| Compound | Symmetry | Case | Method | Remark | Result | experimental value |
|---|---|---|---|---|---|---|
| Hf₂Ta₃C₅ | C2/m | neutral C vacancy (V_C) (site 1 of 3), 30-atom cell, from the pure elements | GGA-PBE | - | formation energy 0.78 eV | - |
| SnGe₂O₆ | C2 | - | B3LYP | - | calculated E_gap 4.63 eV | - |
| β-tin Si | I41/amd | neutral Si interstitial, 32-atom cell | GFN1-xTB (tight binding) | - | density of electronic states g(E) within roughly 0.4 eV on either side of the Fermi level 0.503 states/eV per atom | - |
| Sc₄AlInN₆ | Cmmm | - | GGA-PBE | - | formation energy -1.33 eV atom⁻¹ | - |
| α-hafnium | - | - | r²SCAN | - | density of electronic states g(E) within roughly 0.2 eV on either side of the Fermi level 0.669 states/eV per atom | - |
| CaZrCo₄Si₄ | C2/m | (010) facet, 7.6 Å film | r²SCAN | - | density of electronic states g(E) within roughly 0.2 eV on either side of the Fermi level 0.619 states/eV per atom | - |
| Na2ZnHfO4 | C2/m | - | GGA-PBEsol | - | unit-cell edge length a 10.91 Å; b-axis length 3.138 Å; cell parameter along the c axis 5.444 Å; lattice angle β of the conventional cell 98.75 ° | - |
| Si₂CGe | P3m1 | (112̄0) facet, 5.2 Å film | LDA | - | work function φ 5.07 eV | - |
| ordered AlP₀.₇₅As₀.₂₅ | Pm | substitutional Ge impurity at the Al site (Ge_Al) (site 5 of 8), 6.25% Ge | GGA-PBEsol | - | unit-cell edge length a 9.536 Å; b-axis length 3.931 Å; cell parameter along the c axis 9.553 Å; doped-site bond distance d_avg, averaged over the 4 nearest neighbours 2.420 Å; relative change in mean atomic volume -0.039 % | - |
| TiSi | Cmmm | (010) surface, 12.7 Å film | SevenNet-l3i5 (machine-learned potential) | - | surface energy 1.22 J/m^2 | - |
| ordered Ge₀.₇Si₀.₃ | Cm | substitutional Ga impurity at the Si site (Ga_Si) (site 2 of 3), 1 in 9 | GGA-PBEsol | doubtful: it includes the strain energy of another functional's geometry | energy of substitution 0.12 eV | - |
| Ti₂Mo₃ | C2/m | (100) facet, 6.3 Å film | GGA-PBEsol | - | surface energy 2.56 J/m^2 | - |
| rutile titanium dioxide | P4₂/mnm | (100) facet, 9.3 Å film | LDA | doubtful: it includes the strain energy of another functional's geometry | surface energy 1.03 J/m^2 | TiO2 (rutile, P42/mnm): mean surface energy 2.2 J/m² (calorimetry) |
| Pb₃SeTe₂ | I4/mmm | (110) facet, 9.5 Å film | PBE0@PBE | - | CBM depth below vacuum 3.27 eV | - |
| α-titanium(III) oxide | - | (0001) facet, 4.7 Å film | SevenNet-l3i5 (machine-learned potential) | - | surface energy 1.07 J/m^2 | - |
| MoFeAl | I4mm | - | GGA-PBEsol | - | calculated E_gap 0.00 eV | - |
| 1T-HfS2 | P-3m1 | sheet, 1 layer | LDA | - | CBM effective mass 0.40 m_e | - |
| VNbO₄ | I4̄m2 | (100) facet, 7.8 Å film | r²SCAN | - | largest on-site spin moment 1.832 μ_B | - |
| ordered Cs₀.₅K₀.₅Br | R3̄m | (112̄0) facet, 7.5 Å film | GGA-PBE | - | IP 5.23 eV | - |
| SrSnO2 | P21/m | (010) surface, 8.9 Å film | HSE06@PBE | - | calculated lowest direct bandgap 3.100 eV | - |
| alpha-MgPd₃ | - | substitutional Cd impurity at the Pd site (Cd_Pd) (site 1 of 3), 4.17% Cd | LAK | doubtful | density of electronic states g(E) within roughly 0.4 eV on either side of the Fermi level 0.544 states/eV per atom | - |
| ordered Si₀.₇₅Ge₀.₂₅O₂ | P2 | - | r²SCAN | - | CBM effective mass 0.44 m_e | - |
| WRuO4 | Cmmm | P substituting for O (next to 2 Ru and 1 W), 12.5% P | r²SCAN | - | density of electronic states g(E) within roughly 0.4 eV on either side of the Fermi level 0.275 states/eV per atom | - |
| Y₄HfZrO₁₀ | Amm2 | - | GGA-PBE | - | volume 15.8 A^3/atom | - |